half-Heusler PtMgSb
functional: DFT-PBEsol
compression modulus: 103 GPa

Ga2Cu2TiMg (space group P-3m1), in the unit cell of MgScCu2Ga2
functional: PBEsol+DMFT
largest paramagnetic-state d-shell local moment at long times: 0.141 μ_B
maximum instantaneous local moment of a d shell: 1.670 μ_B
mass enhancement m*/m: 1.128

Ga3Ir3TiHf2Mg3 (space group Imm2), +2.4% equibiaxial strain in (001)
functional: DFT-PBEsol
lowest q = 0 optical phonon frequency ν_opt (minus sign if imaginary): 51.74 cm⁻¹

Zn2MgSSe2 (space group Imm2)
functional: DFT-PBEsol
V/N: 22.4 Å3/atom

PtTa (space group Cmcm), (010)-plane biaxial strain: +3%, cell clamped out of plane
functional: DFT-HSE06
calculated band gap Eg: 0.00 eV
measured: unstrained PtTa (phase not stated): band gap = 0 eV (a metal, no gap)

NbTaSr2O7 (space group Cm), (001)-plane biaxial strain: -4.5%, cell clamped out of plane
functional: DFT-r2SCAN
static relative permittivity: 8.9

SnCd2O4 (space group C2/m)
functional: r²SCAN+D3(BJ)-ATM
E_f: -1.49 eV atom⁻¹

BiAg3Se4 (space group C2/m)
functional: PET-OMAD-S (machine-learned potential)
V/N: 22.2 Å3/atom